LDA gives Ag₂AsBiS₆Sn [P312, no. 149] a density of 5.949 g/cm³, a mean distance to the nearest neighbour of 2.628 Å, a lattice constant a of 6.428 Å, a lattice constant c of 6.324 Å and a mean distance from the Ag site to its first shell of neighbours of 2.960 Å. SevenNet-0 (machine-learned potential) predicts that Zn2SeTe [P-6m2] has a volume of 22.0 Å³ per atom. HSE06@PBE gives Al₂AsGa₆P₇ [P3m1, no. 156] (biaxially strained by +0.75% in the (0001) plane) a calculated smallest direct gap of 1.987 eV. PBE+D3(BJ) gives Cu2O [Pn-3m] (+2% biaxial strain in the (111) plane) (remark: doubtful: it includes the strain energy of another functional's geometry) an energy relative to the unstrained cell of 1.575 meV/atom. PBE+rVV10L predicts that LaOBiS2 [P4/nmm] (+0.75% uniaxial strain along [110]) (remark: doubtful) has a hole mass (harmonic mean over directions) of 1.643 m_e. PW91 gives Co₆Ge₆Zr [P6/mmm, no. 191] (strained +4.5% in shear between [0001] and [11̄00]) a density of states within about 0.4 eV of the Fermi level of 0.760 states/eV per atom. PBE gives AlAs₂Ga₂Sb [I4̄m2, no. 119] (biaxially strained by +1% in the (001) plane) a strain normal to the (001) plane of -0.925 %. PBE gives 3C-Ag a bulk modulus of 91 GPa. Experimentally, Ag (Fm-3m) has a bulk modulus of 103.6 GPa (fcc, 298 K).